Simulation summary

La2NiInC [P4/mmm] was studied in hybrid DFT (HSE06), where its ΔH$_f$ equals -0.28 eV per atom.

Within hybrid DFT (HSE06), trigonal PtAs [P$\bar{3}$m1, No. 164] (remark: doubtful: it includes the strain energy of another functional's geometry) is found to have a ΔH$_f$ of -0.46 eV per atom.

Within hybrid DFT (HSE06), orthorhombic Pb$_3$CdTeS$_3$ [Pmmm, No. 47] is found to have a ΔH$_f$ of -0.46 eV per atom.

Within DFT (r2SCAN), Ta3Al2 [P4/mbm] is found to have a ΔH$_f$ of -0.28 eV per atom.

Cs2ZnSn [Cmcm] was studied in DFT-PBEsol, where its ΔH$_f$ equals -0.18 eV per atom.

Within AM05, tetragonal LaYIn$_2$Sc$_4$Te$_4$ [I4mm, No. 107] is found to have a ΔH$_f$ of -0.68 eV per atom.

tetragonal Ni$_2$AuCu$_3$ [P4/mmm, No. 123] was studied in hybrid DFT (HSE06), where its ΔH$_f$ equals 0.10 eV per atom.

tetragonal CaNiGeSi$_2$ [I4mm, No. 107] was studied in RPA@r2SCAN, where its ΔH$_f$ equals -0.36 eV per atom.

In5PN2Sb2 [C2/m] was studied in DFT (r2SCAN) (remark: doubtful: it relaxed to a cell whose proportions differ from the given one's by over 8%), where its ΔH$_f$ equals 0.21 eV per atom.

Within DFT (r2SCAN), cubic NaAgTe [F$\bar{4}$3m, No. 216] is found to have a ΔH$_f$ of -0.59 eV per atom.

Within DFT-PBEsol, Lu2Mn3NiSn4 [C222] is found to have a ΔH$_f$ of -0.10 eV per atom.

Within DFT (r2SCAN), triclinic ZnSc$_2$SSe$_3$ [P1, No. 1] is found to have a ΔH$_f$ of -1.46 eV per atom.

ScCu2Al3 [P6/mmm] was studied in DFT (LDA) (remark: doubtful: it includes the strain energy of another functional's geometry), where its ΔH$_f$ equals -0.38 eV per atom.

Within PET-OMat-S (machine-learned potential), orthorhombic HfV$_2$Si$_6$ [C222, No. 21] is found to have a ΔH$_f$ of -0.42 eV per atom.

rhombohedral Mg$_2$Ga$_3$ [R$\bar{3}$m, No. 166] was studied in hybrid DFT (HSE06), where its ΔH$_f$ equals -0.07 eV per atom.

Within hybrid DFT (HSE06), tetragonal C$_3$Si$_7$ [I$\bar{4}$m2, No. 119] is found to have a ΔH$_f$ of 0.84 eV per atom.